First-principles data

With r2SCAN+rVV10, we obtain for the rhombohedral Ga₄CdSb₄S (112̄0) surface (R3m) (top layer Ga4CdSb4S, then Ga4CdSb4S, from the bulk band edges) a valence band maximum below the vacuum level of 4.7 eV.
Calculations on the monoclinic Tb₄N₂Se₃ (001) surface (C2/m) (top layer half a plane of Se, then Tb, from the bulk band edges) with hybrid DFT (HSE06) (remark: 4f levels left out) yield a valence band maximum below the vacuum level of 5.8 eV.
With r2SCAN+rVV10, we obtain for the cubic Zn₄TeSe₃ (100) surface (P4̄3m) (top layer half a plane of Zn, then 2 Se, from the bulk band edges) a valence band maximum below the vacuum level of 5.5 eV.
Calculations on the perovskite GaYO₃ (100) surface (Pnma) (top layer 2 O, then Y, from the bulk band edges) with DFT (r2SCAN) yield a valence band maximum below the vacuum level of 7.0 eV.
Calculations on the rhombohedral Sc₇Cl₁₂ (112̄0) surface (R3) (top layer Cl, then Cl and Cl, from the bulk band edges) with hybrid DFT (HSE06) yield a valence band maximum below the vacuum level of 4.7 eV.
With r2SCAN+U, we obtain for the (101) surface of LaV(PO4)2 (C2) (ending in 4 O over P, from the bulk band edges) a valence band maximum below the vacuum level of 5.7 eV.
With r2SCAN+rVV10, we obtain for the orthorhombic K₂GeAs₂ (010) surface (Ibam) (top layer K, then As, from the bulk band edges) a valence band maximum below the vacuum level of 3.0 eV.
With DFT (r2SCAN), we obtain for the hexagonal CuDy₃GeS₇ (101̄0) surface (P6₃) (top layer S, then S and Dy, from the bulk band edges) (remark: 4f levels left out) a valence band maximum below the vacuum level of 5.8 eV.